Simulation summary

Crystal  Symmetry  System  Theory  Remark  V/N [Å³/atom]
Ba2CdAuZn4  Pm  -  PBEsol  doubtful: it relaxed to a cell whose proportions differ from the given one's by over 8%  22.9
GeSi7  Cm  -1.6% biaxial strain in the (010) plane  GFN1-xTB (tight binding)  -  21.8